| crystal | symmetry | system | method | remark | result | expt. |
|---|---|---|---|---|---|---|
| lead silicide (Pb5Si3) | Cm, No. 8 | - | HSE06 | without LO-TO splitting | highest zone-center phonon frequency 302 cm⁻¹ | - |
| intermetallic VIr3 | P6_3/mmc, No. 194 | - | mBEEF | - | calculated band gap 0.00 eV | - |
| BaYAgS2Se | Cmcm, No. 63 | - | PBEsol | - | formation energy -1.65 eV per atom | - |
| ordered Sc0.25Ga0.25Al0.5N | Cmmm, No. 65 | - | HSE06 | without LO-TO splitting | highest zone-center phonon frequency 772 cm⁻¹ | - |
| Sc2SiTe | R-3m, No. 166 | - | HSE06 | without LO-TO splitting | highest zone-center phonon frequency 318 cm⁻¹ | - |
| La2AuSb | P4/mmm | - | HISS+SOC | - | calculated band gap 0.00 eV | - |
| NaAgSe | P63/mmc | - | HSE06 | - | volume 22.9 Å³ per atom | - |
| Ba2LaAsO6 | Fm-3m | - | DD-RSH-CAM | - | calculated smallest direct gap 7.125 eV | - |
| molybdenum vanadium sulfide (MoVS4) | P-6m2, No. 187 | - | r2SCAN+rVV10 | - | net magnetic moment 0.16 μB per atom | - |
| layered LiMoO2 | R-3m, No. 166 | - | vdW-DF-cx | - | density of states within about 0.4 eV of the Fermi level 0.251 states/eV per atom | - |
| lead hafnium titanium oxide (Pb3HfTi2O9) | P4mm, No. 99 | - | HSE06 | - | formation energy -2.42 eV per atom | - |
| Nb11Os | Immm | - | PBEsol | - | density of states within about 0.4 eV of the Fermi level 1.082 states/eV per atom | - |
| AgAsS | Pnma, No. 62 | - | HSE06 | - | formation energy -0.15 eV per atom | - |
| intermetallic Mg4Sc4ZnCu | Cmmm, No. 65 | - | HSE06 | - | density of states within about 0.4 eV of the Fermi level 0.607 states/eV per atom; shear modulus (Hill average) 35.34 GPa; Young's modulus (Hill average) 87.51 GPa; highest zone-centre vibration of the computed cell 264.6 cm⁻¹; Poisson's ratio (Hill average) 0.238; longitudinal speed of sound in a polycrystal 5.690 km/s | - |
| ordered Mg0.5Zn0.5SnAs2 | I-4, No. 82 | (100) in-plane biaxial strain of +1% | LDA | - | volume 26.3 Å³ per atom | - |
| Au2Ni4In2BC | I4/mmm, No. 139 | - | HSE06 | - | formation energy 0.15 eV per atom | - |
| ZrIn6 | Fm-3m | - | r2SCAN+D3(BJ)-ATM | - | volume 24.9 Å³ per atom | - |
| GaTaO4 | Cmmm | +1% uniaxial strain along [010] | HSE06 | - | volume 11.0 Å³ per atom | - |
| Sc2ZrGaN | P4/mmm | - | SCAN+rVV10 | - | density of states within about 0.2 eV of the Fermi level 0.461 states/eV per atom | - |
| ordered Mg0.2Cd0.8Te | I-4, No. 82 | - | LDA | - | hole mass (harmonic mean over directions) 0.181 m_e | - |
| ordered CuS0.5Te0.5 | R3m, No. 160 | - | r2SCAN | - | volume 20.6 Å³ per atom | - |
| Cd4SSe3 | Pm | +1.6% biaxial strain in the (001) plane | HSE06 | - | calculated band gap 1.52 eV | - |
| strontium aluminum vanadium oxide (Sr2AlVO6) | Fm-3m, No. 225 | - | LDA | without LO-TO splitting | highest zone-center phonon frequency 834 cm⁻¹ | - |
| HfGe3O8 | P2/m | - | r2SCAN | - | mean distance from the Ge site to its 6 nearest neighbours 1.907 Å | - |
| indium oxide (In2O3) | C2/m, No. 12 | under uniaxial strain of +3% in the [100] direction, other dimensions fixed | PBEsol | - | calculated band gap 0.37 eV | In2O3 (Ia-3): optical gap = 3.75 eV (undoped) |
| Y6Al2O | Fm-3m | - | PBEsol | - | density of states within about 0.2 eV of the Fermi level 0.771 states/eV per atom; shear modulus (Hill average) 42.11 GPa; Young's modulus (Hill average) 104.6 GPa; elastic constant C11 115.1 GPa; elastic constant C12 44.07 GPa; elastic constant C44 47.19 GPa | - |
| intermetallic Pt2IrZn | Cmmm, No. 65 | - | HSE06 | without LO-TO splitting | highest zone-center phonon frequency 205 cm⁻¹ | - |
| lanthanum indium sulfide (LaInS2) | R3m, No. 160 | - | PBEsol | without LO-TO splitting | highest zone-center phonon frequency 235 cm⁻¹ | - |
| tin lead silicide (SnPbSi2) | R3m, No. 160 | - | HSE06 | - | calculated band gap 0.00 eV | - |
| tantalum palladium ruthenium silicide (Ta2Pd3Ru3Si4) | I4/mmm, No. 139 | - | HISS | - | density of states within about 0.4 eV of the Fermi level 0.457 states/eV per atom; energy of mixing from TaRu3Si2 and TaPd3Si2 in the P4/mmm structure 88.94 meV/atom | - |
| Fe3PdO | Pm-3m | - | r2SCAN | - | formation energy -0.31 eV per atom | - |
| cubic CdO2 | Pa-3, No. 205 | (110) in-plane biaxial strain of -1.2% | r2SCAN | - | volume 12.4 Å³ per atom | - |